Te in place of Si at the interface of TiSi(001) on Si(111), 1.95×10¹⁴ per cm²
functional: HSE06
remark: the contact is strongly strained; this method puts another site lower; a lone dopant may differ; an idealized interface; the same calculation in r2SCAN failed its lab check
site energy w.r.t. the main interface site (substitutional, bulk-like Si): 1.24 eV
site energy when replacing a host atom in the third silicon atomic layer, with the main interface site taken as zero: 1.00 eV
energy on the substitutional site in the first atomic layer of Si relative to the main interface site: -0.14 eV
energy change on moving the impurity from the main interface site to the Si site in the first atomic layer of TiSi: 0.00 eV
relative energy (Si site in bulk-like TiSi vs. main interface site): 1.11 eV

F interstitial at the TiGe<sub>2</sub>(010)/Ge(001) interface, 1.24 x 10^14 cm^-2
functional: HSE06
remark: another sort of site lies lower; the contact is strongly strained; an idealized interface; the same calculation in r2SCAN failed its lab check
ΔE (main interface site → interstitial site in Ge interior): 1.61 eV
E<sub>rel</sub> of the interface interstitial vs. the main interface site: -0.01 eV
energy change on moving the impurity from the main interface site to the Ge site in the first atomic layer of TiGe<sub>2</sub>: -0.56 eV
energy of an interstitial in bulk TiGe<sub>2</sub> relative to the main interface site: 1.59 eV

Se in place of Ge or Si at the interface of SiO2 on Si0.75Ge0.25(001), 1.66×10¹⁴ per cm²
functional: HSE06
remark: another sort of site lies lower; energies inside the oxide are probably several eV too high; a lone dopant may differ; an idealized interface; this method failed its lab check
relative energy (Ge site in bulk-like Si<sub>0.75</sub>Ge<sub>0.25</sub> vs. main interface site): 0.82 eV
energy to move the dopant from the main interface site to the Ge site in the third atomic layer of Si<sub>0.75</sub>Ge<sub>0.25</sub>: 0.00 eV
dopant energy on the Si lattice site in the second Si<sub>0.75</sub>Ge<sub>0.25</sub> atomic layer from the interface, relative to the primary interface site: 0.07 eV
relative total energy with the impurity replacing an interfacial O atom, main interface site as zero: -1.26 eV
relative energy (Si site in bulk-like SiO<sub>2</sub> vs. main interface site): 7.63 eV

C_Si at the NiSi(101)/Si(111) interface, 1.95 x 10^14 cm^-2
functional: r²SCAN
remark: another sort of site lies lower; a lone dopant may differ; an idealized interface; this method failed its lab check
site energy w.r.t. the main interface site (substitutional, bulk-like Si): 0.62 eV
relative energy ΔE (Si site, Si atomic layer 6, main interface site = 0): 0.55 eV
site energy when replacing a host atom in the third silicon atomic layer, with the main interface site taken as zero: 0.35 eV
energy on the substitutional site in the first atomic layer of Si relative to the main interface site: 0.14 eV
energy change on moving the impurity from the main interface site to the Si site in the first atomic layer of NiSi: 0.00 eV
E<sub>rel</sub> of the interface interstitial vs. the main interface site: -0.20 eV

As in place of Si at the interface of TiC(111) on 4H-SiC(0001), 3.05×10¹⁴ per cm²
functional: r²SCAN
remark: a lone dopant may differ; an idealized interface; this method failed its lab check on Si and Ge
ΔE(X_Si, 4H-SiC bulk) vs. main interface site: 2.11 eV
E(Si site, 5th atomic layer of 4H-SiC) − E(main interface site): 1.79 eV
relative energy of the substitutional impurity on the Si site in the third atomic layer of 4H-SiC, referenced to the main interface site: 1.36 eV
energy of the impurity substituting for Si in the first atomic layer of 4H-SiC, relative to the main interface site: 0.00 eV

S_Si at the MoSi<sub>2</sub>(001)/Si(110) interface, 1.59 x 10^14 cm^-2
functional: HSE06
remark: the contact is strongly strained; an idealized interface; the same calculation in r2SCAN failed its lab check
site energy w.r.t. the main interface site (substitutional, bulk-like Si): 2.16 eV
energy at the substitutional site in the second Si atomic layer relative to the main interface site: 0.51 eV
energy on the substitutional site in the first atomic layer of Si relative to the main interface site: 0.00 eV
relative energy (Si site in bulk-like MoSi<sub>2</sub> vs. main interface site): 1.80 eV

WSi<sub>2</sub>(110) film on Si(001) substrate, Sc on the W site at the interface, 1.12 x 10^14 cm^-2
functional: HSE06
remark: another sort of site lies lower; a lone dopant may differ; an idealized interface; the same calculation in r2SCAN failed its lab check
E<sub>rel</sub> of the interface interstitial vs. the main interface site: -1.36 eV
dopant energy on the W lattice site in the second WSi<sub>2</sub> atomic layer from the interface, relative to the primary interface site: 0.00 eV
relative energy (W site in bulk-like WSi<sub>2</sub> vs. main interface site): 0.89 eV

In incorporated on Ge or Si sites at the boundary between the Ge layer and the underlying Si(111), 1.95 x 10^14 cm^-2
functional: HSE06
site energy w.r.t. the main interface site (substitutional, bulk-like Si): 0.45 eV
energy on the substitutional site in the first atomic layer of Ge relative to the main interface site: 0.08 eV
energy at the substitutional site in the second Ge atomic layer relative to the main interface site: 0.00 eV
site energy w.r.t. the main interface site (substitutional, bulk-like Ge): -0.05 eV

interfacial Ge_Si in the graded model of SiO<sub>2</sub> on Si(111), 1.95 x 10^14 cm^-2
functional: r²SCAN
remark: energies inside the oxide are probably several eV too high; an idealized interface; this method failed its lab check
site energy w.r.t. the main interface site (substitutional, bulk-like Si): 0.04 eV
relative energy ΔE (Si site, Si atomic layer 6, main interface site = 0): 0.04 eV
site energy when replacing a host atom in the third silicon atomic layer, with the main interface site taken as zero: 0.00 eV
energy on the substitutional site in the first atomic layer of Si relative to the main interface site: 0.79 eV
energy at the substitutional site in the second Si atomic layer relative to the main interface site: 0.03 eV
relative energy (Si site in bulk-like SiO<sub>2</sub> vs. main interface site): 3.89 eV

Te in place of Ge at the interface of NiGe(001) on Ge(001), 1.03×10¹⁴ per cm²
functional: r²SCAN
remark: the contact is strongly strained; an idealized interface; this method failed its lab check
relative energy (Ge site in bulk-like NiGe vs. main interface site): 1.31 eV

interstitial Cl at the C49-TiSi<sub>2</sub>(131)/Si(111) interface, 1.3 x 10^14 cm^-2
functional: r²SCAN
remark: another sort of site lies lower; a lone dopant may differ; an idealized interface; this method failed its lab check
ΔE (main interface site → interstitial site in Si interior): 2.30 eV
E<sub>rel</sub> of the interface interstitial vs. the main interface site: 0.00 eV
energy at the substitutional site in the second Si atomic layer relative to the main interface site: -0.19 eV
ΔE (Si-substitutional, 1st atomic layer of C49-TiSi<sub>2</sub>, vs. main interface site): -0.33 eV
ΔE for the interstitial in bulk C49-TiSi<sub>2</sub> vs. the main interface site: 5.53 eV
substitutional impurity energy on the Si site in bulk C49-TiSi<sub>2</sub>, relative to the main interface site: 2.48 eV

interstitial fluorine atom at the interface of In<sub>0.5</sub>Al<sub>0.5</sub>P grown on (001)-oriented In<sub>0.5</sub>Ga<sub>0.5</sub>P, 1.55 x 10^14 cm^-2
functional: HSE06
energy of an interstitial in bulk In<sub>0.5</sub>Ga<sub>0.5</sub>P relative to the main interface site: 0.68 eV
E<sub>rel</sub> of the interface interstitial vs. the main interface site: 0.00 eV
energy of an interstitial in bulk In<sub>0.5</sub>Al<sub>0.5</sub>P relative to the main interface site: 0.05 eV

In_Si at the Er<sub>3</sub>Si<sub>5</sub>(0001)/Si(111) interface, 1.3 x 10^14 cm^-2
functional: HSE06
remark: an idealized interface; the same calculation in r2SCAN failed its lab check
site energy w.r.t. the main interface site (substitutional, bulk-like Si): 1.17 eV
site energy when replacing a host atom in the third silicon atomic layer, with the main interface site taken as zero: 0.61 eV
energy at the substitutional site in the second Si atomic layer relative to the main interface site: 0.00 eV
dopant energy on the Si lattice site in the second Er<sub>3</sub>Si<sub>5</sub> atomic layer from the interface, relative to the primary interface site: 0.10 eV
relative energy (Si site in bulk-like Er<sub>3</sub>Si<sub>5</sub> vs. main interface site): -0.08 eV

Si in place of Al or Ga at the interface of Al0.25Ga0.75As on GaAs(001), 1.56×10¹⁴ per cm²
functional: HSE06
relative energy (Ga site in bulk-like GaAs vs. main interface site): 0.00 eV
energy to move the dopant from the main interface site to the Ga site in the third atomic layer of GaAs: 0.00 eV
energy change on moving the impurity from the main interface site to the Ga site in the first atomic layer of GaAs: 0.00 eV
relative energy (Ga site in bulk-like Al<sub>0.25</sub>Ga<sub>0.75</sub>As vs. main interface site): 0.00 eV

Se in place of Ge at the interface of NiGe(001) on Ge(001), 1.03×10¹⁴ per cm²
functional: r²SCAN
remark: a nearly equal site gives another shift; the contact is strongly strained; an idealized interface; this method failed its lab check
site energy w.r.t. the main interface site (substitutional, bulk-like Ge): 2.00 eV
substitutional impurity energy in the seventh atomic plane of germanium, referenced to the principal interface site: 1.74 eV
site energy when replacing a host atom in the third germanium atomic layer, with the main interface site taken as zero: 0.58 eV
energy on the substitutional site in the first atomic layer of Ge relative to the main interface site: 0.00 eV
dopant energy on the Ge lattice site in the second NiGe atomic layer from the interface, relative to the primary interface site: 0.20 eV
energy to move the dopant from the main interface site to the Ge site in the third atomic layer of NiGe: 0.09 eV

interstitial hydrogen impurity at the film-substrate interface of GaAs on Ge(001), 1.55 x 10^14 cm^-2
functional: HSE06
remark: another sort of site lies lower
ΔE (main interface site → interstitial site in Ge interior): 0.13 eV
E<sub>rel</sub> of the interface interstitial vs. the main interface site: 0.00 eV
energy of an interstitial in bulk GaAs relative to the main interface site: 0.45 eV

Sb occupying the Si site at the SiO<sub>2</sub>/Si(110) boundary, abrupt model, 1.59 x 10^14 cm^-2
functional: r²SCAN
remark: a nearly equal site gives another shift; energies inside the oxide are probably several eV too high; an idealized interface; this method failed its lab check
site energy w.r.t. the main interface site (substitutional, bulk-like Si): -0.01 eV
substitutional impurity energy in the fifth atomic plane of silicon, referenced to the principal interfacial site: 0.00 eV
site energy when replacing a host atom in the third silicon atomic layer, with the main interface site taken as zero: 0.04 eV
energy at the substitutional site in the second Si atomic layer relative to the main interface site: 0.00 eV
energy on the substitutional site in the first atomic layer of Si relative to the main interface site: 0.98 eV
relative energy (Si site in bulk-like SiO<sub>2</sub> vs. main interface site): 5.21 eV

Ga_Si at the PtSi(110)/Si(111) interface, 1.3 x 10^14 cm^-2
functional: r²SCAN
remark: an idealized interface; this method failed its lab check
site energy w.r.t. the main interface site (substitutional, bulk-like Si): 1.20 eV
relative energy ΔE (Si site, Si atomic layer 6, main interface site = 0): 1.13 eV
site energy when replacing a host atom in the third silicon atomic layer, with the main interface site taken as zero: 0.95 eV
energy on the substitutional site in the first atomic layer of Si relative to the main interface site: 0.55 eV
energy change on moving the impurity from the main interface site to the Si site in the first atomic layer of PtSi: 0.00 eV
energy to move the dopant from the main interface site to the Si site in the third atomic layer of PtSi: 0.23 eV

Sc-on-Ga or Sc-on-In substitutional defect at the interface of In<sub>0.25</sub>Ga<sub>0.75</sub>N on (0001) GaN, 2.85 x 10^14 cm^-2
functional: r²SCAN
remark: a nearly equal site gives another shift
relative energy (Ga site in bulk-like In<sub>0.25</sub>Ga<sub>0.75</sub>N vs. main interface site): 0.12 eV
relative energy (In site in bulk-like In<sub>0.25</sub>Ga<sub>0.75</sub>N vs. main interface site): 0.03 eV

As_Si substitutional impurity at the NiSi<sub>2</sub>(111)∥Si(111) interface, type-B orientation, 1.95 x 10^14 cm^-2
functional: HSE06
remark: an idealized interface; the same calculation in r2SCAN failed its lab check
site energy w.r.t. the main interface site (substitutional, bulk-like Si): 0.58 eV
site energy when replacing a host atom in the third silicon atomic layer, with the main interface site taken as zero: 0.28 eV
energy at the substitutional site in the second Si atomic layer relative to the main interface site: 0.10 eV
energy on the substitutional site in the first atomic layer of Si relative to the main interface site: 0.00 eV
relative energy (Si site in bulk-like NiSi<sub>2</sub> vs. main interface site): 0.89 eV

Si<sub>0.5</sub>Ge<sub>0.5</sub>/Si(111) heterojunction with Bi on an interfacial Ge or Si site, 1.95 x 10^14 cm^-2
functional: r²SCAN
remark: the alloy is an ordered stand-in
site energy w.r.t. the main interface site (substitutional, bulk-like Si): 0.00 eV
relative energy ΔE (Si site, Si atomic layer 6, main interface site = 0): 0.01 eV
site energy when replacing a host atom in the third silicon atomic layer, with the main interface site taken as zero: 0.01 eV
energy on the substitutional site in the first atomic layer of Si relative to the main interface site: 0.00 eV
relative energy (Si site in bulk-like Si<sub>0.5</sub>Ge<sub>0.5</sub> vs. main interface site): 0.12 eV
relative energy (Ge site in bulk-like Si<sub>0.5</sub>Ge<sub>0.5</sub> vs. main interface site): 0.06 eV

NiSi<sub>0.5</sub>Ge<sub>0.5</sub>(010)/Si<sub>0.5</sub>Ge<sub>0.5</sub>(001) interface with Ir substituted for Ni, 1.62 x 10^14 cm^-2
functional: r²SCAN
remark: an idealized interface; this method failed its lab check
relative energy (Si site in bulk-like Si<sub>0.5</sub>Ge<sub>0.5</sub> vs. main interface site): 2.01 eV
relative energy (Ge site in bulk-like Si<sub>0.5</sub>Ge<sub>0.5</sub> vs. main interface site): 2.04 eV
dopant energy on the Ni lattice site in the second NiSi<sub>0.5</sub>Ge<sub>0.5</sub> atomic layer from the interface, relative to the primary interface site: 0.00 eV
energy to move the dopant from the main interface site to the Ni site in the third atomic layer of NiSi<sub>0.5</sub>Ge<sub>0.5</sub>: 0.24 eV
relative energy (Ni site in bulk-like NiSi<sub>0.5</sub>Ge<sub>0.5</sub> vs. main interface site): 0.32 eV

W in place of Ni at the interface of NiSi0.5Ge0.5(10-1) on Si0.5Ge0.5(111), 1.88×10¹⁴ per cm²
functional: HSE06
remark: a nearly equal site gives another shift; an idealized interface; the same calculation in r2SCAN failed its lab check
dopant energy on the Ni lattice site in the second NiSi<sub>0.5</sub>Ge<sub>0.5</sub> atomic layer from the interface, relative to the primary interface site: 0.00 eV
relative energy (Ni site in bulk-like NiSi<sub>0.5</sub>Ge<sub>0.5</sub> vs. main interface site): 0.95 eV

N in place of C at the interface of TiC(111) on 4H-SiC(000-1), 3.05×10¹⁴ per cm²
functional: HSE06
remark: a lone dopant may differ; an idealized interface; the same calculation in r2SCAN failed its lab check on Si and Ge
ΔE(X_C, 4H-SiC bulk) vs. main interface site: 1.83 eV
relative energy of the substitutional impurity on the C site in the third atomic layer of 4H-SiC, referenced to the main interface site: 1.59 eV
dopant energy on the C lattice site in the second TiC atomic layer from the interface, relative to the primary interface site: 0.00 eV
relative energy (C site in bulk-like TiC vs. main interface site): -0.70 eV